We ran DFT (r2SCAN) on the VPt₂–4H-SiC(0001) interface and found that its interfacial energy σ is 1.11 J m⁻².
We ran r²SCAN with HSE06 band edges on Ir2Si on O-terminated diamond(001) (remark: this method failed its lab check) and found that its electron Schottky barrier is 3.46 eV and its hole Schottky barrier is 1.83 eV.
We ran r²SCAN+rVV10 on BaF₂(111) on Mo₂N(100) (remark: this method missed its lab check) and found that its out-of-plane static dielectric constant of the film material (bulk value) is 7.33 and its ion-clamped dielectric constant of the film's bulk crystal perpendicular to the film plane is 2.30.
We ran r²SCAN with HSE06 band edges on VRh on Si(001) (remark: this method failed its lab check) and found that its electron Schottky barrier is 0.52 eV and its hole Schottky barrier is 0.60 eV.
We ran r²SCAN with HSE06 band edges on α-FeSi2 on 4H-SiC(000-1) (remark: this method failed its lab check) and found that its electron Schottky barrier is 1.14 eV and its hole Schottky barrier is 2.00 eV.
We ran r²SCAN+rVV10 on CuAu₃(100) on Pt₂Si₃(101̄0) and found that its interface separation energy is 2.55 J m⁻², its shortest interatomic distance across the interface is 2.26 Å and its ΔΦ (CuAu₃ relative to Pt₂Si₃) is 0.03 eV.
When Pnma Ca2Si(011) on F-43m CdSe(110) is calculated with r²SCAN+rVV10, the interface separation energy is 1.34 J m⁻², the shortest interatomic distance across the interface is 2.56 Å and the interface dipole is -1.96 eV.
We ran r²SCAN+rVV10 on GaAs(110) on Na₂S₅(110) and found that its interface separation energy is 0.46 J m⁻², its shortest interatomic distance across the interface is 2.22 Å and its interface dipole is 1.12 eV.
We ran hybrid DFT (HSE06) on Sn_Ga at the Pt(311)/GaN(101̄0) interface (areal density 2.02 × 10¹⁴ cm⁻²) (remark: a lone dopant may differ; an idealized interface; the same calculation in r2SCAN failed its lab check on Si and Ge) and found that its electron Schottky barrier height shift, doped minus undoped is -0.28 eV.
We ran r²SCAN+rVV10 on Mg(101̄1) on Tb₂O₂Te(102) (remark: this method failed a lab check: work of separation) and found that its interface separation energy is 0.81 J m⁻².
When CuAl(101̄) on In₄Sn₃O₁₂(001) is calculated with r²SCAN+rVV10, the shortest interatomic distance across the interface is 1.77 Å and the interface dipole is -0.08 eV.
We ran r²SCAN with HSE06 band edges on the WNi₄–β-Ga₂O₃(100) interface (remark: this method failed its lab check) and found that its electron Schottky barrier is 0.39 eV and its hole Schottky barrier is 3.80 eV.
We ran r²SCAN+rVV10 with HSE06 band edges on the BaAg₂(121)/Zr₂N₂S(0001) interface (remark: this method failed a lab check: a barrier's change between two metals on one substrate) and found that its electron Schottky barrier is -0.19 eV and its hole Schottky barrier is 1.63 eV.
When CuAl(112̄) on SrBiO₃(101̄) is calculated with r²SCAN+rVV10 (remark: this method failed a lab check: work of separation), the interface separation energy is 2.96 J m⁻².
We ran DFT (r2SCAN) on Nb3Pt on In2AsP(001) and found that its interfacial energy σ is 0.37 J m⁻².
When the junction between AlₓGa₁₋ₓP (x = 0.5625) and AlAs₁₋ₓPₓ (x = 0.5), coherently strained to (001)-oriented GaP is calculated with HSE06 + spin-orbit coupling, the CBO (AlAs₀.₅P₀.₅ relative to Al₀.₅₆₂₅Ga₀.₄₃₇₅P) is -0.218 eV, the VBO (Al₀.₅₆₂₅Ga₀.₄₃₇₅P relative to AlAs₀.₅P₀.₅) is -0.141 eV, the computed band gap Eg of Al₀.₅₆₂₅Ga₀.₄₃₇₅P is 2.211 eV and the computed band gap Eg of AlAs₀.₅P₀.₅ is 1.852 eV.